Calculated properties

Q: What does LDA give for Ag on the Zn site in CaScZn₄ (F4̄3m) (1 in 16)?
A: The density of states N(E) averaged over approximately EF ± 0.4 eV is 0.605 states/eV per atom.

Task: estimate the PBEsol result for the SnSTe (110) surface (Imma) (8.3 Å film).
Answer: CBM depth below vacuum 5.2 eV

Task: estimate the r2SCAN result for Pt on the Si site in SiC₂N₄ (Pn3̄m) (1 in 8).
Answer: cell length a 6.722 angstrom, average bond length at the dopant site (4 nearest neighbors) 1.985 angstrom and ΔV_atom/V_atom 3.675 %

Task: estimate the PBEsol result for neutral O at an interstitial site in Ca₂N (R3̄m) (36-atom cell).
Answer: density of states N(E) averaged over approximately EF ± 0.4 eV 0.286 states/eV per atom

Q: What does rVV10 give for a neutral Nb vacancy in NbWS4 (P1) (36-atom cell, from the pure elements)?
A: The formation enthalpy is 6.2 eV.

Q: What does r2SCAN give for a neutral C vacancy (site 2 of 2) in Zr5C4N (C2/m) (30-atom cell)?
A: The average outward relaxation of the first-neighbor shell around the defect is 0.106 angstrom and the largest displacement of a host atom is 0.113 angstrom.

Q: What does HSE06 give for the K₂PdS₂ (010) surface (Cmc2₁) (11.5 Å film)?
A: The ionization potential (IP) is 3.7 eV.

Q: What does mBEEF give for the Pt₃S₄Te₂ (110) surface (C2/m) (11.3 Å film)?
A: The work function φ is 5.3 eV.